Calculated properties

Q: What does r2SCAN meta-GGA give for Heusler Ni2LiGe (Fm-3m) (remark: the magnetic order is undecided)?
A: The max. atomic moment is 0.12 Bohr magnetons, the magnetisation μ0M is 0.06 T, the magnitude of the spin polarization at the Fermi level is 24 % and the energy advantage of parallel spin alignment over the best alternative arrangement is 0.0 meV per magnetic atom.

Task: estimate the r2SCAN meta-GGA result for TiGaAl2 (I4/mmm).
Answer: crystallographic density Dx 4.56 g cm⁻³, signed distance to the hull of all other phases (positive above) -2 meV/atom, atomisation energy per atom 4.12 eV per atom and electronic density of states at the Fermi level N(EF) 0.36 per eV per atom

Q: What does r2SCAN meta-GGA give for La3P2Se (P-3m1)?
A: The B0 is 74 GPa.

Task: estimate the r2SCAN+U result for CaCoTiP3O12 (R3c).
Answer: modulus of elasticity in shear 54 GPa and Young's modulus of elasticity 142 GPa

Task: estimate the r2SCAN meta-GGA result for a (211) slab of erbium copper antimonide Er3Cu3Sb4 (I-43d) (remark: may be polar).
Answer: surface energy γ 1.09 J m⁻²

Q: What does r2SCAN meta-GGA give for a (110) slab of Ca-Ac-Zn compound CaAcZn2 (Fm-3m)?
A: The surface energy γ is 0.79 J m⁻².

Task: estimate the r2SCAN+rVV10 result for B2 RhGa (Pm-3m).
Answer: B0 218 GPa

Task: estimate the r2SCAN+rVV10 result for potassium orthosilicate (K4SiO4) (P21/c).
Answer: E_form -2.26 eV per atom

Q: What does r2SCAN meta-GGA give for a neutral hafnium vacancy (VHf) in Sc-Hf-Rh compound ScHfRh2 (Fm-3m) (hafnium-rich environment)?
A: The formation energy E_f is 1.82 eV.

Task: estimate the r2SCAN meta-GGA result for Y4Zr3O12 (P-1).
Answer: r2SCAN electronic dielectric constant 4.21

Task: estimate the a hydrogen-like model (on r2SCAN's band mass) result for an interstitial gallium atom (Ga(i)) in calcium bismuth oxide CaBi2O6 (P-31m) (remark: a hydrogen-like estimate).
Answer: donor level below the CBM 0.04 eV

Task: estimate the HSE06 hybrid DFT result for the mercury cadmium sulfide HgCd4S5 (R3m).
Answer: theoretical direct band gap 1.54 eV and theoretical band gap including spin-orbit coupling 1.53 eV